With HSE06, we obtain for MoNbCN [R3m] (5 GPa) a V/N of 10.4 A^3/atom.

With rSCAN, we obtain for Al<sub>2</sub>CuNiCo [P3m1] a density of states within about 0.2 eV of the Fermi energy of 0.543 states/eV per atom.